DFT results

[PET-MAD-S 1.6+D3(BJ) (machine-learned potential)] AuSbV2O7 in C2: lowest optical phonon at the zone centre (negative if imaginary) = 71.05 cm⁻¹
[PBEsol] Ti₂NBr in P6̄m2, -2% biaxial strain parallel to (0001): lowest optical phonon at the zone centre (negative if imaginary) = 167.0 cm⁻¹
[r2SCAN] Cs2SiF6 in Fm-3m, at 5 GPa: lowest optical phonon at the zone centre (negative if imaginary) = 92.80 cm⁻¹
[PBE] Pb₃SnTi₂O₉ in P4mm: lowest optical phonon at the zone centre (negative if imaginary) = 25.01 cm⁻¹